transition-state theory on RPBE with r2SCAN+rVV10's prefactor predicts that a Cu adatom on a pseudomorphic monolayer of Pd on Cu(100) (remark: not checked against measurements; the adatom is partly embedded, or the surface buckles under it; the added element's arrangement is assumed) has a rate constant k_hop(25 °C) per path, easiest direction of 81 s⁻¹, a rate constant k_hop(100 °C) per path, easiest direction of 11000 s⁻¹, a rate constant k_hop(250 °C) per path, easiest direction of 3.1e+06 s⁻¹ and a rate constant k_hop(400 °C) per path, easiest direction of 7.1e+07 s⁻¹.